Simulation summary

Co in place of Ni at the interface of NiSi2(110) on Si(110), 1.59×10¹⁴ per cm² / HSE06 (remark: an idealized interface; the same calculation in r2SCAN failed its lab check) / energy to transfer the dopant from the NiSi2 interior to the interface 0.12 eV / n-SBH shift relative to the undoped interface -0.01 eV
substitutional Tl on the Ge site at the GaAs/Ge(110) interface, 1.46×10¹⁴ atoms/cm² / HSE06 / energy change on moving the impurity from bulk germanium to the interface -0.13 eV
hydrogen at an interfacial interstitial position in the NiSi2(110)/Si(110) contact, 1.59×10¹⁴ atoms/cm² / HSE06 (remark: another sort of site lies lower; an idealized interface; the same calculation in r2SCAN failed its lab check) / energy change on moving the impurity from bulk silicon to the interface -1.24 eV / energy to transfer the dopant from the NiSi2 interior to the interface -1.11 eV / partitioning energy (bulk NiSi2 minus bulk Si) -0.13 eV / n-SBH shift relative to the undoped interface -0.04 eV
tellurium substituted for arsenic or phosphorus at the interface between In0.5Al0.5As and the InP(001) substrate, 0.72×10¹⁴ atoms/cm² / r2SCAN / energy to transfer the dopant from the InP interior to the interface 0.01 eV / energy to transfer the dopant from the In0.5Al0.5As interior to the interface -0.14 eV
In in place of Ge or Si at the interface of Ge on Si(001), 1.69×10¹⁴ per cm² / r2SCAN / energy change on moving the impurity from bulk silicon to the interface -0.53 eV / energy change on moving the impurity from bulk germanium to the interface 0.08 eV / partitioning energy (bulk Ge minus bulk Si) -0.61 eV
NiGe(001) contact to Ge(001) with phosphorus substituted for germanium at the interface, 1.03×10¹⁴ atoms/cm² / r2SCAN (remark: the contact is strongly strained; the reference site may not be converged; an idealized interface; this method failed its lab check) / energy change on moving the impurity from bulk germanium to the interface -1.11 eV / energy to transfer the dopant from the NiGe interior to the interface -0.26 eV / partitioning energy (bulk NiGe minus bulk Ge) -0.85 eV
Si0.5Ge0.5/Si(001) heterostructure with an interfacial Ge or Si atom replaced by Mg, 1.69×10¹⁴ atoms/cm² / r2SCAN (remark: the alloy is an ordered stand-in) / energy change on moving the impurity from bulk silicon to the interface -0.49 eV / energy to transfer the dopant from the Si0.5Ge0.5 interior to the interface 0.06 eV / partitioning energy (bulk Si0.5Ge0.5 minus bulk Si) -0.55 eV
O in place of As at the interface of ErAs(001) on GaAs(001), ending in As, 1.56×10¹⁴ per cm² / HSE06 (remark: the reference site may not be converged; a lone dopant may differ; an idealized interface; the same calculation in r2SCAN failed its lab check on Si and Ge) / energy to transfer the dopant from the GaAs interior to the interface -3.13 eV / energy to transfer the dopant from the ErAs interior to the interface -1.20 eV / partition energy E_part (in ErAs − in GaAs) -1.92 eV